* monoclinic HfO2 [P21/c], S on O's site next to Ti on Hf's site, charge -2, spin 1, on the O site with 3 Hf at a mean 2.08 Å, about C1 symmetry, nucleus: Hf with 6 O at 2.02 to 2.29 Å and 1 S at 2.51 Å, 3.46 Å from the atom with the most spin: r²SCAN on HSE06 geometries (remark: hardly checked against measurements for such a metal; the isotropic part lacks core polarization) ¹⁷⁷Hf isotropic hyperfine parameter a_iso 9.75 MHz, ¹⁷⁷Hf anisotropic hyperfine parameter b (A∥ = a + 2b) 0.29 MHz